First-principles data

| crystal | space group | case | theory | result |
|---|---|---|---|---|
| TiWS2Se2 | P-3m1, trigonal | pressurized to 6 GPa | DFT (LDA) | electronic density of states near the Fermi level (within about 0.2 eV) 0.329 states/eV per atom |
| Ba2GaO4 | I4/mmm, tetragonal | - | AM05 | electronic density of states near the Fermi level (within about 0.2 eV) 1.235 states/eV per atom |
| MgHfZnGa | Pmmm, orthorhombic | +2.25% (010) biaxial strain, out-of-plane dimension fixed | DFT (LDA) | electronic density of states near the Fermi level (within about 0.2 eV) 0.356 states/eV per atom; mean Fermi speed 6.039 10⁵ m/s |
| CoCu2 | C2/m | on the lattice of IrCu2 | DFT-PBEsol | electronic density of states near the Fermi level (within about 0.2 eV) 1.011 states/eV per atom; spin polarization ratio near the Fermi energy -68.30 %; largest atomic spin magnetic moment 1.717 Bohr magnetons |
| MoAs2 | C2/m, monoclinic | C2/m starting geometry | LAK | electronic density of states near the Fermi level (within about 0.2 eV) 0.296 states/eV per atom |
| Li4Pd4Ge | I4/mmm, tetragonal | - | hybrid DFT (HSE06) | electronic density of states near the Fermi level (within about 0.2 eV) 0.359 states/eV per atom |
| Ba4TeSI2 | P2/m | - | DFT (r2SCAN) | electronic density of states near the Fermi level (within about 0.2 eV) 0.472 states/eV per atom |
| TaNbCN | Pmn21 | - | DFT-PBEsol | electronic density of states near the Fermi level (within about 0.2 eV) 0.355 states/eV per atom; Hill shear modulus 173.2 GPa; modulus of elasticity (Hill average) 443.7 GPa; ν_VRH 0.281; longitudinal wave velocity of the polycrystalline aggregate 6.980 km/s; isotropic aggregate VS 3.854 km/s |
| PbCu2O3 | Cmmm | - | r2SCAN-L | electronic density of states near the Fermi level (within about 0.2 eV) 0.344 states/eV per atom |
| Sc2AlSi2 | Immm, orthorhombic | - | hybrid DFT (HSE06) | electronic density of states near the Fermi level (within about 0.2 eV) 0.360 states/eV per atom |
| Sc3Se2S | Immm, orthorhombic | -1% [001] uniaxial strain | DFT-PBEsol | electronic density of states near the Fermi level (within about 0.2 eV) 0.518 states/eV per atom; total energy per atom referenced to zero strain 0.597 meV per atom; uniaxial stress (tension positive) -0.947 GPa |
| Z-phase TaCrN | P4/nmm | -0.5% biaxial strain in the (100) plane | rev-vdW-DF2 | electronic density of states near the Fermi level (within about 0.2 eV) 0.357 states/eV per atom; total energy per atom referenced to zero strain 1.014 meV per atom; avg. in-plane stress (+ = tension) -2.750 GPa |